Task: estimate the DFT-r2SCAN result for LaPt3Sn (I4mm).
Answer: unscreened plasma frequency 3.79 eV, RMS Fermi velocity 4.99 ×10⁵ m/s, ρλ 17.6 ×10⁻¹⁶ Ω m², min. plasma freq. 3.71 eV, plasma frequency along the direction where it is highest 3.95 eV and product of bulk resistivity and mean free path (ρ_0λ) along the optimal axis 16.9 ×10⁻¹⁶ Ω m²